r2SCAN meta-GGA run on Am1 O6 Pa2 (space group P-3m1) finished: Fermi-level density of states = 0.50 per eV per atom
r2SCAN meta-GGA run on V12RuSi3 (space group Pmmm) finished: Fermi-level density of states = 0.87 per eV per atom
r2SCAN meta-GGA run on Pr1 Re2 (space group P6_3/mmc) finished: Fermi-level density of states = 0.75 per eV per atom
r2SCAN meta-GGA run on Au2 Sr3 Zn9 (space group Immm) finished: Fermi-level density of states = 0.34 per eV per atom
r2SCAN meta-GGA run on Ta1 V1 W4 (space group P4/mmm) finished: Fermi-level density of states = 0.40 per eV per atom
r2SCAN+rVV10 run on As1 La5 N1 Sb2 (space group P4/mmm) finished: Fermi-level density of states = 0.70 per eV per atom
r2SCAN meta-GGA run on Cr1 Ga1 Mn1 N1 (space group P-3m1) finished: Fermi-level density of states = 0.46 per eV per atom
r2SCAN meta-GGA run on Ba1 In2 Ir1 Zn1 (space group P4/mmm) finished: Fermi-level density of states = 0.60 per eV per atom